The reaction O-H* + SiH2I2 → O-SiH2I* + HI on methylated amorphous SiO2 (a model of SiOCH), with 2.8 Si-CH3 and 1.4 OH per nm² (1.45 nm² cell) was studied in r2SCAN+rVV10 (remark: one patch of a glass that a learned potential made; the slab may have a lower form), where its interatomic distance across the newly formed Si–O bond in the relaxed product equals 1.62 Å.
The etch step (*Si)(*SiH)2SiH + MeOH(g) → (*Si)(*SiH)2Si(OCH3) + H2(g) (MeOH replacing H) on hydrogen-terminated silicon (110) with one Si-H bond per top-layer atom (cell area 1.25 nm²) was studied in r2SCAN+rVV10, where its interatomic distance between the newly bonded Si and O atoms in the product equals 1.66 Å.